[r2SCAN+rVV10] unsupported (101) nanosheet comprising 6 cationic layers of t-Hf0.5Zr0.5O2 (P42/nmc), indexed on a 3.6 × 3.6 × 5.2 Å cell, Hf and Zr in alternate planes, with 2 H2O taken up on each face, doped with 1 Ti for Hf per 45 Å² cell, dopants in the second cation layer at the face with the higher vacuum level before doping (remark: not checked against measurements): mean effective co-ordination number of titanium = 4.1, average Ti bond length = 1.885 Å, mean Ti Bader charge = 2.31 e, average change in the vectors between bonded atoms far from any dopant = 0.01 Å